Simulation summary

low-density amorphous structure of InGaZnO₄ at 4.75 grams per cubic centimetre, In atom (bonded to 5 O at 2.05 to 2.24 Å), defect-free, quenched sample 5 by r2SCAN with semicore states (remark: such values missed their lab check, which had only other elements; a learned potential made the glass; the sign means little, as η is near 1) => quadrupole coupling C_Q of ¹¹⁵In 249 MHz